First-principles data

| compound | case | functional | lowest Hirshfeld spin population of any NH2 ligand | maximum Hirshfeld spin population on a single amido ligand |
|---|---|---|---|---|
| gaseous MoO2(NH2)2⁺ | doublet, cation of: diamidodioxomolybdenum | ωB97X-D3(BJ) | 0.14 | 0.89 |